Computed values

hexagonal Ta₂IrAl₃ in #194, neutral V(Ir) center, 36-atom supercell
functional: vdW-DF3-opt2
density of states within about 0.4 eV of the Fermi level: 0.566 states/eV per atom

Hf6RuGa2 in P-62m
functional: mBEEF
density of states within about 0.4 eV of the Fermi level: 0.955 states/eV per atom